At the r2SCAN level, Ho5In3 (I4/mcm) (remark: metallic, and in good metals electrons carry most of the heat) shows a bulk over shear modulus of 2.25, a longitudinal sound speed of 3.27 km/s, a transverse sound speed of 1.73 km/s, a mean sound speed of 1.93 km/s, a Debye temperature of 191 K and a minimum lattice thermal conductivity of 0.41 W/(m K).